Computed values

Within HSE06 on r²SCAN+rVV10 geometries, a N vacancy at the 180° domain wall on (21-30) in wurtzite AlN (an IDB* with a kink every 2½ cells, whose step moves those kinks, at -2% biaxial strain across the polar axis, charge +1, one defect per 81 Å² of wall) (remark: not checked against measurements) is found to have a barrier to domain-wall motion in the defect-free reference, same wall area of 1.235 eV.
Within HSE06 hybrid DFT, LaAuIn (P-62m) (r2SCAN structure) is found to have a ρ₀λ product along a (constant mean free path approximation) of 42.3 ×10⁻¹⁶ Ω m², a ρλ along the c axis at constant λ of 15.4 ×10⁻¹⁶ Ω m² and a ρ_0λ from the directionally averaged conductivity in the constant-mean-free-path approximation of 26.8 ×10⁻¹⁶ Ω m².
Within r²SCAN ΔSCF on r²SCAN+rVV10 geometries, an F atom (bonded to Si of the surface; one of 3 alike) of reacted ClF3 (split into Cl (on Si) and 3 × F (on Si)) on Si(100)(2×1) with 0.5 ML OH and 0.5 ML H paired on each dimer, with OH confined to one side of the row (coverage 0.85 per nm²) (remark: not checked against measurements; other products may be lower) is found to have a F 1s binding energy minus the mean 1s binding energy of the inequivalent F atoms bonded to Cl in gaseous ClF3 of -3.51 eV, an initial-state part of the F 1s shift (relative to F bonded to Cl in gaseous ClF3, the mean over its unlike such atoms) of -1.81 eV and a final-state (screening) part of the F 1s shift (relative to F bonded to Cl in gaseous ClF3, the mean over its unlike such atoms) of -1.70 eV.
Within B2GP-PLYP-D3(BJ)//ωB97X-D3(BJ), gaseous Al(tBu)Cl2 (name: (tert-butyl)dichloroaluminium) is found to have a vertical IP of 9.59 eV and an adiabatic ionization energy (AIE) of 8.67 eV.
the N_Ni defect 3.3 Å beneath the Ni/Si-terminated (010) surface of NiSi (axes b < a < c, N relaxes off the site) was studied in rev-vdW-DF2, where its vertical position of N above the clean surface's outermost atoms equals -3.29 Å, its N displacement from the ideal lattice site equals 1.07 Å, its shortest d(N–Si) equals 1.81 Å, its shortest d(N–Ni) equals 1.95 Å, its Bader charge of the nitrogen atom equals -2.09 e and its maximum displacement of the host atoms equals 0.42 Å.
A Si atom (bonded to 4 O at 1.57 to 1.81 Å; 2.9 Å from the defect's centre; 2.5 Å into the amorphous SiO2 from the interface at the Ga face (0001) of GaN) at an O vacancy (charge +2; 1.2 Å into the amorphous SiO2 from the interface at the Ga face (0001) of GaN) in a stack of SiO2 on polar-face GaN was studied in PBEsol ΔSCF on HSE06 geometries (remark: atoms' shifts narrowly missed their lab check; one small model of the interface; atoms move off their sites; the frozen core made Si's shifts 12% too large in test molecules), where its Si 2p core-level shift relative to the same atom in the defect-free structure equals 1.91 eV, its initial-state contribution to the Si 2p core-level shift relative to the same atom without the defect equals 1.86 eV and its ΔE_B^final(Si 2p), screening term only, vs. the same atom without the defect equals 0.05 eV.
pseudomorphic Mo/Ir(111) (1 monolayer) was studied in r²SCAN+rVV10, where its work function, φ equals 5.42 eV, its shortest distance between the first layer and substrate Ir atoms equals 2.65 Å, its Bader atomic charge averaged over the first layer equals 0.34 e, its magnitude of the Hirshfeld spin moment per top-layer atom equals 0.00 μ_B and its d-band center of the top layer relative to the Fermi level equals -0.18 eV.
The ligand transfer F* + In(CH3)3 → CH3* + InF(CH3)2, which hands CH3 to a top La atom (originally bonded to 9 F) on LaF3(0001) (1.33 nm² cell) was studied in rev-vdW-DF2//r²SCAN+rVV10 (remark: r2SCAN+rVV10 missed its lab check on barriers; no saddle was found), where its activation energy from the adsorbed state equals 2.40 eV.
Ti-substituted Pca2₁ ZrO2, 6.25% of cation sites ((001) film at +2% biaxial strain, one quasi-random Zr30Ti2O64 cell, single domain, axis 1 the long one and 3 along the polarization as counted from fluorite) was studied in DFT (PBEsol) (remark: not checked against measurements), where its second-order elastic constant C11 equals 214 GPa, its second-order elastic constant C22 equals 338 GPa, its second-order elastic constant C33 equals 333 GPa, its second-order elastic constant C23 equals 107 GPa, its second-order elastic constant C13 equals 66 GPa and its second-order elastic constant C12 equals 62 GPa.
Within optB88-vdW//rev-vdW-DF2, the reaction Ta((CH3)3CN)(N(CH3)2)3(g) + 2/3 Si3H8(g) → TaSi2(s) + CH3C(CH2)CH3(g) + 2 CH3NCH2(g) + 2 HCN(g) + 37/6 H2(g) (remark: this method missed its lab check, putting depositions too far uphill) is found to have a reaction energy from total electronic energies of 6.68 eV, a thermodynamic driving force as ΔG of reaction at 200 °C, each gas at 1 bar of -0.55 eV, a thermodynamic driving force as ΔG of reaction at 300 °C, each gas at 1 bar of -1.81 eV and a thermodynamic driving force as ΔG of reaction at 400 °C, each gas at 1 bar of -3.08 eV.
thermal ALD of NbSi2 on Si-terminated NbSi2(10-12) from Nb(CH3O)5, then SiH3CH3 (doses: 10 Pa for 2 s then 100 Pa for 10 s, with 5 s purges) was studied in a mean-field microkinetic model on RPBE//rev-vdW-DF2 (worse than guessing on published processes) (remark: this model missed its lab check; growth from the precursor alone may be false; the model has no sink for the precursor's carbon, so any that stays limits growth; saturation is unsure, as dense layers rebuild the surface; no growth of NbSi2, with solid C favoured; that may be false, as this functional puts deposition too far uphill; not yet steady), where its net per-cycle Nb growth at 300 °C equals 0.00 atoms/nm² and its net per-cycle Si growth at 300 °C equals 0.00 atoms/nm².
Within HSE06 ΔSCF on r²SCAN+rVV10 geometries, a surface Si atom (bonded to 4 N; 3.0 Å below the surface's top heavy atom; one of 7 alike) of amorphous Si3N4 with 4.3 F and 4.3 NH per nm² (remark: its lab check passed, but had no case like this; one small patch, and a learned potential made the glass; the surface is metastable, as it has a lower form) is found to have a Si 2p3/2 CEBE (vs. vacuum, calibrated to one measured line) of 107.08 eV.